According to HSE, interstitial F in h-BN (space group P63/mmc) (remark: a lower state may be missing; this method missed its lab check on levels) has a ZPL (e⁻ capture at q = 0) of 4.65 eV, a structural relaxation energy after a defect of charge 0 captures an electron of 0.89 eV, an average phonon energy for electron capture in charge state 0 of 117 meV, a classical electron capture barrier ΔE_b (initial charge 0) of 3.99 eV, a photoluminescence peak energy for radiative recombination of a conduction-band electron with the defect in charge state 0 of 3.76 eV and a photoluminescence linewidth at 300 K for recombination of a conduction-band electron with the defect in charge state 0 of 0.77 eV. At the rev-vdW-DF2 level, the reaction Ru(C6H6)(chd)* → Ru(cyclo[CCHCHCHCHCH])(chd)* + H* on Ru(0001) precovered with 1.3 C6H6 per nm² (1.59 nm² cell, chd: 1,3-cyclohexadiene) (remark: this method missed its lab check on clean surfaces' barriers; the barrier may be too high, as the path starts above the reactants' lowest state; any barrier to entering the layer is left out) shows a TS energy vs. gas-phase reactant of -0.61 eV.